DFT results

amorphous InGaZnO4 (cooled at 3 K/ps), In atom (bonded to 5 O at 2.04 to 2.21 Å), defect-free, quenched sample 1 by LAK on r2SCAN geometries (remark: such values missed their lab check, which had only other elements; a learned potential made the glass) => ¹¹⁵In NQCC (C_Q) -193 MHz